DFT results

PET-OMAD-S (machine-learned potential) gives W2Si3Ge (Amm2) (remark: doubtful: the cell and its end members may not have kept one structure) an energy of mixing from WSi2 and WGe2 in the Cmcm structure of 23.03 meV/atom.